Calculated properties

* LiAsF<sub>6</sub>·H<sub>2</sub>O in Imma, #74: r²SCAN static dielectric constant 4.7
* YBiO<sub>3</sub> in R3c, #161: r²SCAN static dielectric constant 24.2